* Ga3Al2As3Sb2 (space group Imm2), neutral As vacancy (next to 4 Al), 30-atom cell: r2SCAN meta-GGA average nearest-neighbor outward relaxation at the defect site -0.138 Å, maximum host-atom displacement 0.891 Å
* YRhBi2 (space group P4/nmm), V(Y)^{0}, 32-atom supercell: r2SCAN meta-GGA electronic density of states near the Fermi level (within about 0.4 eV) 0.627 states/eV per atom
* Sn5S8Se2 (space group C2/m), nanosheet, 1L: r2SCAN+D3(BJ) calculated minimum direct energy gap 1.357 eV
* Cd5Zn2S6Se (space group R3m), neutral Cd-on-Zn antisite (next to 4 S), 42-atom cell: HSE06 hybrid DFT average nearest-neighbor outward relaxation at the defect site 0.146 Å, maximum host-atom displacement 0.150 Å
* BaAgSn (space group P4/nmm), (100) surface, 9.7 Å film: BEEF-vdW (remark: doubtful: it includes the strain energy of another functional's geometry) surface energy 0.6 J/m2
* FeGa2Al6 (space group P-62m), (10-10) face, 6.1 Å thin film: r2SCAN meta-GGA magnetic moment 0.2 μB/atom
* Cd2Zn4S3Se3 (space group P3m1), neutral Zn interstitial, 48-atom cell: DFT (PBEsol) (remark: doubtful) net spin magnetization integrated over the cell 0.220 Bohr magnetons, highest spin magnetic moment among all atomic sites 0.060 Bohr magnetons
* KCr5Se8 (space group C2/m): HSE03 calculated widest band gap in the vicinity of the Fermi level 0.780 eV, calculated electronic gap between occupied and empty levels 0.780 eV, highest spin magnetic moment among all atomic sites 3.159 Bohr magnetons
* Au2Cu3 (space group I4/mmm), (101) surface, 9.0 Å film: r2SCAN meta-GGA surface energy 1.4 J/m2; vs lab value: Cu0.6Au0.4 (alloy): mean surface energy 0.93 J/m² (1123 K)
* PrTeCl (space group P4/nmm): DFT (PBEsol) magnetic moment 0.7 μB/atom
* BaIrRhB2 (space group I-4m2), S(B), 1 in every 10 substituted: DFT (PBEsol) electronic density of states near the Fermi level (within about 0.4 eV) 0.311 states/eV per atom
* Nb3Cr3C (space group Fd-3m), Sc(Nb), 1 in every 12 substituted: BEEF-vdW electronic density of states near the Fermi level (within about 0.4 eV) 0.841 states/eV per atom